Calculated properties

Formula & Theory & Remark & Result \\
\hline
Zr monomer on Co(0001) & RPBE & - & closest Co separation at the energetically most favourable adsorption site 2.38 angstrom; adatom height at the lowest-energy site, relative to the outermost atom of the clean surface 1.83 angstrom; QTAIM (Bader) charge at the minimum-energy site 1.02 e; Hirshfeld spin moment (absolute value) of the adsorbed atom at its global-minimum adsorption site 0.80 μ_B; E(hcp) − E(fcc) -0.181 eV \\
individual Co adatom on top of the second pseudomorphic Co layer on Cu(111) & DFT-PBEsol & the added element's arrangement is assumed & nearest Co neighbor distance in the transition-state geometry of the most favorable hop 2.17 angstrom; Δz from the clean surface's topmost atom, at the saddle point of the hop with the lowest activation energy 1.63 angstrom; Bader charge at the saddle point for the most favorable hop 0.06 e; magnitude of the Hirshfeld atomic spin population N↑ − N↓ of the adatom at the easiest hop's saddle point 2.13 μ_B \\